First-principles data

Q: What does HSE06 give for O at an interstitial site in amorphous In-Ga oxide (In:Ga = 3:1 at. ratio) (at a site where it relaxes in charge state 0 to a peroxide ion, with O–In bonds of 2.23 and 2.24 Å on one O and 2.07 and 2.17 Å on the other) (remark: a learned potential made the glass; not checked against measurements, and a related check on crystals missed; a single hole may be bound too weakly; one site in one model)?
A: The effective correlation energy U is -1.19 eV.

Task: estimate the optB88-vdW//rev-vdW-DF2 result for CH3CH2CH2CH2 adsorbed on Si-terminated Mo3Si(110) (remark: the same calculation in rev-vdW-DF2 missed its lab check).
Answer: formation energy referenced to gas-phase CH4 and H2 1.71 eV

Q: What does r²SCAN+rVV10 give for a P interstitial (P_i) in molybdenite (MoS2) (space group P63/mmc, no. 194)?
A: The shortest P–S bond length, q = -1 is 1.89 angstrom.

Q: What does r²SCAN-D4//ωB97X-D3(BJ) give for the process InHF(g) + e⁻ → InF(g) + H⁺(g) + 2e⁻ (remark: not checked against measurements)?
A: The 0 K thermochemical threshold energy is 14.45 eV.

Task: estimate the r²SCAN+rVV10 result for MoCl5 on the bare ruthenium (0001) surface (undissociated, 0.99 molecules/nm²).
Answer: net Bader charge of the adsorbate -1.02 e, change in surface work function due to the adsorbate 0.54 eV and absolute value of the Hirshfeld magnetic moment on the adsorbate 1.30 μ_B

Q: What does PBEsol on rescaled r²SCAN geometries give for a freestanding (100) thin film (t = 0.72 nm) of Cu (space group Fm-3m, no. 225) (4 atomic layers thick, top surface covered by an ordered nitrogen overlayer at 7.8 atoms nm⁻²)?
A: The N(EF) per atom of the conductor is 0.302 states/(eV atom).

Task: estimate the ωB97M-V/SMD//B3LYP-D4 result for the third transition state in the aqueous oxidation of the Si-Si bond of SiF3-SiH3 (a cluster model of silicon) by H2O2 (3 further explicit waters, etchant at 1 mol/L, multistep oxidation; at this point: Si-O forms, Si-Si breaks, O-O breaks and H transfer).
Answer: WBI(Si–Si_leaving) 0.67, intrinsic atomic orbital partial charge on the central silicon atom 1.75 e and intrinsic atomic orbital (IAO) charge of the departing silicon 0.30 e

Q: What does scalar-relativistic r²SCAN give for an isolated pair of neutral Fe and Pd atoms (lowest electronic state found, spin-unrestricted)?
A: The number of excess majority-spin electrons at a distance of 1.3 Å is 2, the number of excess majority-spin electrons at a distance of 1.4 Å is 4, the number of excess majority-spin electrons at a distance of 1.5 Å is 4, the number of excess majority-spin electrons at a distance of 1.6 Å is 4, the number of excess majority-spin electrons at a distance of 1.8 Å is 4 and the number of excess majority-spin electrons at a distance of 2 Å is 4.

Q: What does PBEsol on rescaled r²SCAN geometries give for a freestanding (100) thin film (t = 0.42 nm) of TiN (space group Fm-3m, no. 225) (2-atomic-layer film with current flowing along [001] at 300 K) (remark: not checked against measurements)?
A: The ballistic Landauer conductance per width is 6.83 G₀/nm, the Sharvin conductance per unit area is 1.26 ×10¹⁵ S/m², the (G_bal/A)/(G_bal/A)_bulk is 1.11 and the electrical conductivity normalized to the bulk value for the same constant relaxation time is 0.919.

Task: estimate the r²SCAN+rVV10 result for AlMe2Cl adsorbed on bare cubic TaN(100), distorted (coverage 0.65 per nm², intact) (remark: the thin slab distorts; the surface is metastable, as it has a lower form).
Answer: surface preparation energy (distortion to the adsorption geometry) 0.40 eV, adsorbate contribution to the deformation energy 0.94 eV, interaction energy between the distorted adsorbate and distorted surface -4.14 eV and change in nonlocal dispersion energy on adsorption -0.47 eV

Task: estimate the r²SCAN result for Al self-diffusion along the symmetric Σ5 [001] tilt boundary with (310) boundary plane in fcc Al (remark: this method missed its lab check).
Answer: Q along [001] (formation + migration) 0.69 eV, Q along [1-30] (formation + migration) 1.02 eV and activation energy difference relative to bulk diffusion, along the easiest direction -0.83 eV

Task: estimate the r²SCAN+rVV10 result for wurtzite GaN doped with 33.3% Gd on the cation sites (no applied stress, one SQS realization with cell contents Ga32Gd16N48, uniformly poled (one domain)) (remark: this method missed its lab check).
Answer: 33 component of the piezoelectric strain tensor d 14.1 pm/V, 31 component of the piezoelectric strain tensor d -6.7 pm/V, 15 component of the piezoelectric strain tensor d -6.9 pm/V and d33,f (clamped film, along c) 7.08 pm/V

Q: What does transition-state theory on PBEsol with r²SCAN+rVV10's prefactor give for a single Cu adatom on two layers of pseudomorphic Ta on Mo(110) (remark: not checked against measurements; the added element's arrangement is assumed)?
A: The jump rate per path along the easiest diffusion direction at 25 °C is 8.3e+06 s⁻¹, the jump rate per path along the easiest diffusion direction at 100 °C is 9.2e+07 s⁻¹, the jump rate per path along the easiest diffusion direction at 250 °C is 1.4e+09 s⁻¹ and the jump rate per path along the easiest diffusion direction at 400 °C is 6.4e+09 s⁻¹.

Task: estimate the r²SCAN-D4/SMD//B3LYP-D4 result for the aqueous oxidation of the Si-Si bond of SiH(SiH3)2-SiH3 (a cluster model of silicon) by HO2⁻ (3 further explicit waters, etchant at 1 mol/L, multistep oxidation) (remark: this method missed its lab check; the change with temperature is unreliable).
Answer: log10(k_Eyring/s⁻¹) per bond at 80 °C with 1 mol/L etchant 6.9

Q: What does ωB97M-V//r²SCAN+rVV10 with a CCSD(T) cluster correction give for the reaction O-H* + AlEt3 → O-AlEt2* + C2H6 (first ligand exchange) on hydroxylated α-cristobalite SiO2(101) with 4.9 single silanols per nm² (1.63 nm² simulation cell) (remark: r2SCAN+rVV10 missed its lab check on barriers)?
A: The activation energy from the adsorbed state is 0.69 eV, the transition-state energy relative to the separated reactants is -0.65 eV and the reverse barrier from the adsorbed products is 1.88 eV.

Q: What does r²SCAN-D4//PBE0-D3(BJ) give for the gas-phase reaction Zr(NMe2)3(OiPr) → Zr(NMe2)2(OiPr) + NMe2 (remark: not checked against measurements)?
A: The bond-breaking enthalpy at 298 K is 340.2 kJ/mol.

Q: What does PBE0-D3(BJ)//ωB97X-D3(BJ) give for the gas-phase dissociative ionization e⁻ + In(allyl)2 → In(allyl)⁺ + allyl + 2 e⁻ (remark: not checked against measurements)?
A: The 0 K thermochemical threshold energy is 7.13 eV.

Q: What does rev-vdW-DF2 give for O adatom layer on the (211) face of iridium (periodic surface cell of 1.09 square nanometres) (remark: the surface itself rearranges)?
A: The WF at 18.3 per nm² is 7.20 eV and the Δq_Bader per adsorbate (mean, negative for electron gain) at 18.3 nm⁻² is -0.70 e.

Task: estimate the r²SCAN ΔSCF on r²SCAN+rVV10 geometries result for a C atom (in C2H6Al; bonded to 3 H and Al; one of 2 alike) of the adsorbed product of the step O-SiMe3* + AlMe3 → O-AlMe2* + SiMe4 (earlier: SiMe3(NMe2) binds at O-H and loses NMe2 as HNMe2) on hydroxylated (0001) surface of α-Al2O3 with a bridging OH density of 15.3 nm⁻² (surface coverage 0.73 nm⁻²) (remark: its lab check passed, but had no case like this; the product may have lower forms).
Answer: BE(C 1s) relative to E_vac of the surface prior to adsorption (single-line experimental calibration) 287.61 eV

Task: estimate the r²SCAN+rVV10 result for atomic N adsorbed on hydroxylated monoclinic HfO2(-111), with 2.3 terminal OH, 2.3 bridging OH and 2.3 H2O per nm² (coverage of 0.76 nm⁻²) (remark: not checked against measurements; at best metastable, as a reacted form is lower in r2SCAN+rVV10; a bond of the surface opens).
Answer: Ead (negative values indicate attraction to the surface) -1.52 eV and ΔE_ads relative to ½ N2(g) 3.27 eV

Q: What does LDA give for zinc blende AlN with Sc on 33.3% of the cation sites (stress-free, one quasi-random Al32Sc16N48 cell) (remark: not checked against measurements)?
A: The E − Ewz is 103.2 meV per formula unit.

Task: estimate the PBE0-D3(BJ)//ωB97X-D3(BJ) result for the gas-phase DEA channel In(CF3) + e⁻ → In⁻ + CF3 (remark: not checked against measurements; an atom's spin-orbit lowering may be too small).
Answer: 0 K thermochemical threshold energy 1.92 eV

Q: What does HSE06 ΔSCF on r²SCAN geometries give for an O atom (neighbours Ga at 1.92 Å (which has 5 O), Zn at 2.04 Å (4 O), Zn at 2.14 Å (4 O), In at 2.19 Å (6 O); 2.29 Å from the defect) at an O vacancy holding one H (charge +1; as H on metal; the missing O was bonded to 1 In, 1 Ga and 2 Zn; nearest metals Zn at 1.6 Å, In at 2.0 Å, Ga at 2.5 Å, Zn at 3.1 Å and Zn at 3.3 Å) in In-Ga-Zn oxide (amorphous, 1:1:2 metal atomic ratio) (remark: not checked against measurements; a learned potential made the glass; includes a lasting rearrangement of the glass; without the cell's charged background, about 0.2 eV higher per unit of positive charge)?
A: The ΔBE(O 1s) relative to the O mean in the defect-free film is -0.02 eV.

Q: What does r²SCAN ΔSCF give for a Sn dopant on a Ge site (SnGe) in zincblende SiGe (an ordered alloy, charge 0, atom: Ge with 4 Si at 2.39 to 2.40 Å, 4.0 Å from the defect) (remark: such values missed their lab check; metastable, as the same atoms form a lower defect; one k-point can split like atoms by about 0.3 eV)?
A: The binding-energy shift of the Ge 2p photoemission peak from its position in the defect-free material is 0.00 eV, the initial-state term of ΔEB(Ge 2p) (defective minus perfect crystal) is 0.00 eV and the core-hole screening component of the germanium 2p XPS chemical shift vs. the defect-free crystal is 0.00 eV.

Q: What does LAK on r²SCAN geometries give for an O atom (neighbours Zn at 1.99 Å (which has 4 O), Zn at 2.06 Å (5 O), In at 2.12 Å (5 O), In at 2.18 Å (4 O); 3.13 Å from the defect) at an O vacancy (charge +1; the missing O was bonded to 1 In and 3 Zn; nearest metals In at 1.9 Å, Zn at 2.2 Å, Zn at 2.5 Å, Zn at 2.5 Å and In at 3.3 Å) in amorphous indium zinc oxide with an atomic In:Zn ratio of 1:3 (remark: not checked against measurements; a learned potential made the glass; it may ionize in a larger cell; this form is never the stable one in HSE06)?
A: The one-third of the trace of the ¹⁷O hyperfine tensor is -81.0 MHz, the ¹⁷O hyperfine tensor eigenvalue closest to zero is -73.0 MHz, the intermediate-magnitude ¹⁷O A-tensor principal component is -73.0 MHz and the ¹⁷O hyperfine tensor eigenvalue of greatest magnitude is -98.0 MHz.

Task: estimate the ωB97X-D3(BJ) result for gaseous AlMe3(NHMe2)⁺ (doublet, cation of: (dimethylamine)trimethylaluminium).
Answer: zero-point energy 5.496 eV

Task: estimate the HSE06-D3(BJ)//r²SCAN+rVV10 result for the reaction Si-H* + SiH4 → Si-SiH3* + H2 on Si(100)-(2×1), with one H on each dimer atom (1.18 nm² cell) (remark: not checked against measurements).
Answer: energy of the adsorbed products relative to the separated reactants -0.33 eV, net reaction energy with reactants and products at infinite separation -0.28 eV and by-product desorption energy 0.05 eV

Task: estimate the r²SCAN+rVV10 result for a stack of α-In2Se3 (fourfold side down), α-In2Se3 (fourfold side down) and α-In2Se3 (fourfold side up) (bottom to top) in AbBcA CbBaC AcBbA stacking (site order: bottom to top, uppercase = anion) (remark: not checked against measurements; rough, as the gap is nearly or fully closed).
Answer: calculated band gap 0.06 eV

Q: What does r²SCAN+rVV10 give for a freestanding Hf0.5Zr0.5O2 membrane with (001) faces and 8 cation layers, derived from the polar oIII polymorph (Pca2_1) ((1×2) slab polarized along c, alternating planes of hafnium and zirconium, 1 O²⁻ per 53 Å² cell taken from the negative face and placed on the positive face) (remark: not checked against measurements)?
A: The average M–O_2c bond length on the negative polar face is 2.01 angstrom, the average net Bader charge of O with 2 cation neighbors at the P− surface is -1.25 e, the average M–O_3c bond length on the negative polar face is 2.16 angstrom, the average net Bader charge of O with 3 cation neighbors at the P− surface is -1.34 e, the average M–O_4c bond length on the negative polar face is 2.22 angstrom and the average net Bader charge of O with 4 cation neighbors at the P− surface is -1.38 e.

Q: What does harmonic transition-state theory on rev-vdW-DF2 give for the reaction CCCCC* → CCCC* + C* on Si-terminated MnP-type RhSi(011) (axes b < a < c) (remark: this method missed its lab check on barriers)?
A: The log10 of the forward rate constant in s⁻¹ at 200 °C is -6.9, the log10 of the forward rate constant in s⁻¹ at 300 °C is -3.3, the log10 of the forward rate constant in s⁻¹ at 400 °C is -0.8 and the log₁₀(k_−1/s⁻¹), reverse step, per site with θ = 1 for each reacting adsorbate, T = 300 °C is 3.7.

Task: estimate the r²SCAN+rVV10 result for wurtzite GaN with Ge on 12.5% of the cation sites and compensating vacancies on 4.17% of the cation sites (stress-free, one quasi-random Ga40Ge6N48 cell, single domain) (remark: this method missed its lab check).
Answer: 33 component of the piezoelectric strain tensor d 2.9 pm/V, 31 component of the piezoelectric strain tensor d -1.4 pm/V, 15 component of the piezoelectric strain tensor d -3.4 pm/V and d33,f (clamped film, along c) 2.18 pm/V

Q: What does HSE06 on r²SCAN geometries give for a Ga atom (bonded to 4 O; to 5 O without the defect; 2.19 Å from the defect) at an O vacancy (charge +2; the missing O was bonded to 2 In, 1 Ga and 1 Zn; nearest metals Ga at 2.2 Å, Zn at 2.4 Å, In at 2.4 Å, In at 3.0 Å and Zn at 3.4 Å) in amorphous InGaZnO4 (remark: such values missed their lab check; a learned potential made the glass)?
A: The ⁷¹Ga quadrupole coupling C_Q (eQV_zz/h) is 27.0 MHz.